Computed values

We ran phonons alone in r²SCAN, at 300 K on MgB₂C (Cmmm, no. 65) (spin-orbit: if heavy) and found that its phonon-limited electrical resistivity at 300 K is 9.69 μΩ·cm and its electron λ_mfp (300 K, r2SCAN, any SOC correction applied) is 21.1 nm.
We ran the Boltzmann equation for a metal (on r²SCAN's electron-phonon coupling, with PBEsol's spin-orbit correction) on ScPt₂Al (P6₃/mmc, no. 194) (spin-orbit: if heavy) and found that its phonon-limited electrical resistivity at 300 K is 27.10 μΩ·cm, its electrical resistivity due to phonon scattering at 300 K in the direction of highest conductivity (r²SCAN plus any spin-orbit coupling correction) is 22.25 μΩ·cm, its r2SCAN electrical resistivity anisotropy ratio (max/min, including any SOC correction) is 2.16, its electron λ_mfp (300 K, r2SCAN, any SOC correction applied) is 6.3 nm, its r2SCAN Drude scattering time τ of electrons at 300 K, including any SOC correction is 9.4 fs and its electrical resistivity of a square nanowire 8 nm wide at 300 K (r2SCAN, with any SOC correction) is 35.6 μΩ·cm.
When Hf₂InC (R3̄m, no. 166) (spin-orbit: if heavy) is calculated with the Boltzmann equation for a metal (on r²SCAN's electron-phonon coupling, with PBEsol's spin-orbit correction), the phonon-limited electrical resistivity at 300 K is 13.07 μΩ·cm, the electrical resistivity due to phonon scattering at 300 K in the direction of highest conductivity (r²SCAN plus any spin-orbit coupling correction) is 9.51 μΩ·cm, the r2SCAN electrical resistivity anisotropy ratio (max/min, including any SOC correction) is 5.50, the electron λ_mfp (300 K, r2SCAN, any SOC correction applied) is 15.9 nm, the r2SCAN Drude scattering time τ of electrons at 300 K, including any SOC correction is 21.6 fs and the electrical resistivity of a square nanowire 8 nm wide at 300 K (r2SCAN, with any SOC correction) is 19.3 μΩ·cm. As measured, Hf2InC (211 MAX phase, P63/mmc) has a resistivity of 55 μΩ cm (300 K).
We ran the Boltzmann equation for a metal (on r²SCAN's electron-phonon coupling, with PBEsol's spin-orbit correction) on LaTh₃C₂N₂ (R3̄m, no. 166) (spin-orbit: if heavy) and found that its phonon-limited electrical resistivity at 300 K is 41.12 μΩ·cm, its electrical resistivity due to phonon scattering at 300 K in the direction of highest conductivity (r²SCAN plus any spin-orbit coupling correction) is 40.39 μΩ·cm, its r2SCAN electrical resistivity anisotropy ratio (max/min, including any SOC correction) is 1.06, its electron MFP at 300 K is 5.8 nm, its r2SCAN Drude scattering time τ of electrons at 300 K, including any SOC correction is 9.0 fs and its electrical resistivity of a square nanowire 8 nm wide at 300 K (r2SCAN, with any SOC correction) is 66.8 μΩ·cm.